DFT results

Q: What does LAK on r²SCAN geometries give for a Ga atom (bonded to 4 O; 3.65 Å from the defect) at interstitial H (charge +1; as a hydroxyl; nearest metals In at 2.6 Å, Ga at 2.6 Å, In at 2.7 Å, In at 2.8 Å and In at 3.5 Å) in amorphous In-Ga oxide (In:Ga = 2:1) (remark: such values missed their lab check; a learned potential made the glass)?
A: The ⁷¹Ga C_Q is -17.0 MHz.

Q: What does HSE06 give for vanadium (V, which isn't a vacancy) on Ga's site in beta-Ga2O3 (space group C2/m) (charge +1, spin 1/2, on the Ga site with 6 O at a mean 2.00 Å, about Cs symmetry, nucleus: Ga with 4 O at 1.82 to 1.87 Å, 3.32 Å from the atom with the most spin, mean of 2 alike)?
A: The e²qQ/h for ⁶⁹Ga is 17.6 MHz, the quadrupole asymmetry parameter is 0.10, the net spin within the atom's Voronoi cell is 0.004 electrons, the net s-electron spin within the atom's projector augmented-wave sphere is 0.002 electrons and the site-projected net spin of p character (PAW sphere) is 0.003 electrons.

Q: What does harmonic transition-state theory on r²SCAN+rVV10//rev-vdW-DF2 give for the reaction SiH3Br* → SiH2Br* + H* on Sc/Si-terminated ScSi(010) (axes c < a < b) (remark: the same calculation in rev-vdW-DF2 missed its lab check on barriers; a bond is so stretched that an adsorbate may be little more than its pieces; it probably has a faster way to split; no saddle was found on the path)?
A: The log10 kb (s⁻¹ per site, unit coverages) at 300 °C is 6.7.

Q: What does HSE06 give for interstitial H in amorphous SnO2 (Fermi level at the conduction band minimum, against ½H2) (remark: a learned potential made the glass; the activation energy is too high, to judge by measurements on In-Ga-Zn oxides)?
A: The σ over samples of min E_f + Em (long-range), charge +1 is 0.15 eV.

Task: estimate the r²SCAN ΔSCF on HSE06 geometries result for an added In atom (bonded to 1 H at 1.98 Å and 3 Si at 2.50 to 2.53 Å; 3.9 Å into the Si from the interface) at In on Si's site with added H (charge 0; 3.2 Å into the Si from the interface) in a stack of Si(001) with an overlayer of SiO₂ (remark: atoms' shifts narrowly missed their lab check; one small model of the interface).
Answer: difference of the In 3d binding energy from that of gaseous InCl3 (the solid's counted from the valence band maximum of Si, and the gas's from the vacuum level) -9.44 eV

Task: estimate the r²SCAN molecular dynamics result for the recoil ejection of Nb from the surface of bare Nb(100) (kick along the outward normal to the Nb atom, which has 9 Nb-Nb bonds to the surface and is outermost, 0.87 nm² cell at 0 K, one trajectory after a recoil of 7.7 eV).
Answer: restoring force F acting on the recoiling Nb atom at 14.4 fs 2.17 eV/Å, restoring force F acting on the recoiling Nb atom at 26.64 fs 2.67 eV/Å, restoring force F acting on the recoiling Nb atom at 43.04 fs 2.60 eV/Å, restoring force F acting on the recoiling Nb atom at 62.16 fs 2.20 eV/Å, restoring force F acting on the recoiling Nb atom at 80.99 fs 1.79 eV/Å and restoring force F acting on the recoiling Nb atom at 108.39 fs 1.24 eV/Å

Q: What does HSE06-D3(BJ)//r²SCAN+rVV10 with a ωB97M-V cluster correction give for the etch step (*Ge)SiH(OH)2 + HCl(g) → *GeH + SiHCl(OH)2(g) (HCl breaking the last Si-Ge back bond) on hydrogen-terminated germanium (111) with one Ge-H bond per top-layer atom (simulation cell of 1.25 nm²) (remark: not checked against measurements)?
A: The pre-reaction adsorption energy (negative = favorable) is -0.31 eV, the ΔE (separated reactants → separated products) is -0.68 eV, the reaction energy from separated reactants to adsorbed products is -0.96 eV and the desorption energy E_des of the volatile product is 0.28 eV.

Q: What does r2SCAN give for an In atom (with a share of the trapped electrons; neighbours O at 2.16, 2.23 and 2.29 Å; nearest metal Zn at 2.89 Å; 2.73 Å from the defect) at interstitial H (charge -1; as a hydroxyl; nearest metals Zn at 2.5 Å, Zn at 2.6 Å, Ga at 2.7 Å, In at 2.7 Å and In at 2.8 Å) in amorphous In-Ga-Zn oxide (In:Ga:Zn = 5:1:6) (remark: not checked against measurements; a learned potential made the glass; it may ionize in a larger cell; metals trap two of the electrons, and in HSE06 such forms are almost never as stable as charge +1; includes a lasting rearrangement of the glass; without the cell's charged background, about 0.2 eV higher per unit of positive charge; with the core hole its sign may differ)?
A: The initial-state In 1s core-level shift (CLS) from the mean In binding energy in the defect-free film is 0.38 eV and the initial-state In 1s core-level binding energy shift relative to the same atom in the defect-free structure is -0.22 eV.

Task: estimate the PBEsol result for the band of the antisymmetric N-H stretch of NH2 bonded to Hf (one mode per cell) at the reacting site after the step O-HfI3* + NH3 → O-HfI2(NH2)* + HI (earlier: HfI4 binds at O-H and loses I as HI) on α-cristobalite SiO2(101) with 4.9 single silanols per nm² (1.6 nm² cell) (remark: not checked against measurements; another conformer than in r2SCAN+rVV10; the product may have lower forms).
Answer: infrared intensity per cell for polarization perpendicular to the surface 8.4 km/mol

Task: estimate the PBE0-D3(BJ)//ωB97X-D3(BJ) result for dissociative electron attachment to gas-phase CoCl₂(THF) yielding Cl and CoCl(THF)⁻ as a loosely bound ion–neutral complex (thf: tetrahydrofuran) (remark: not checked against measurements).
Answer: thermochemical threshold at 0 K 3.46 eV

Task: estimate the r2SCAN result for interstitial V in amorphous TaC (atom relaxed after insertion at the largest voids, unweighted mean over sites) (remark: not checked against measurements; a learned potential made the glass; an estimate, as the glass settled further at some sites; the glass settled further at some sites).
Answer: E_sol vs. bulk V -1.16 eV

Task: estimate the HSE06 result for O vacancy near the amorphous ZrO₂/amorphous SiO₂ interface (5.7 Å into the amorphous ZrO₂ from interface 2, site bonded to 3 Zr, EF at the VBM of amorphous ZrO₂, vs. O₂ molecules) (remark: one site in one model; a lower structure may be missing; not checked against measurements).
Answer: formation energy (q = +2) -0.64 eV